Calculated properties

According to DFT-r2SCAN, a Ga atom (bonded to 4 O; 2.52 Å from the defect) at interstitial H (charge +1; as a hydroxyl; nearest metals Ga at 2.5 Å, Ga at 2.5 Å, Zn at 2.9 Å, In at 3.0 Å and In at 3.9 Å) in amorphous In-Ga-Zn oxide (In:Ga:Zn = 1:2:1) (remark: such values missed their lab check; a learned potential made the glass) has a C_Q(⁷¹Ga) of 21.1 MHz and an EFG tensor asymmetry of 0.50. According to DFT-r2SCAN, a Ga atom (bonded to 5 O; 2.54 Å from the defect) at interstitial H (charge -1; as a hydroxyl; nearest metals Zn at 2.2 Å, Zn at 2.5 Å, Ga at 2.5 Å, Ga at 2.7 Å and Ga at 2.7 Å) in amorphous Ga-Zn oxide (Ga:Zn = 2:1) (remark: such values missed their lab check; a learned potential made the glass; the structure isn't a minimum in HSE06; metals trap two of the electrons; includes a lasting rearrangement of the glass) has a C_Q(⁷¹Ga) of 13.5 MHz and an EFG tensor asymmetry of 0.58. According to DFT-r2SCAN, a Ga atom (bonded to 4 O; 2.99 Å from the defect) at an O vacancy with two H 3.9 and 4.1 Å away (charge 0; as two H on metals; the missing O was bonded to 3 Ga; the metals nearest to the vacant site are Ga at 2.1 Å, Ga at 2.1 Å, Ga at 2.8 Å, Ga at 2.9 Å and Ga at 2.9 Å) in amorphous oxide of In and Ga in the atomic ratio 1:5 (remark: such values missed their lab check; a learned potential made the glass; includes a lasting rearrangement of the glass) has a C_Q(⁷¹Ga) of 21.6 MHz and an EFG tensor asymmetry of 0.88. At the DFT-r2SCAN level, a Ga atom (bonded to 4 O; 2.78 Å from the defect) at an O vacancy holding one H (charge +1; as H on metal; the missing O was bonded to 1 In and 2 Ga; nearest metals Ga at 1.6 Å, In at 2.5 Å, Ga at 2.8 Å, Ga at 2.8 Å and In at 3.2 Å) in amorphous In-Ga-Zn oxide (In:Ga:Zn = 2:3:1) (remark: such values missed their lab check; a learned potential made the glass; includes a lasting rearrangement of the glass) shows a C_Q(⁷¹Ga) of 17.7 MHz and an EFG tensor asymmetry of 0.34.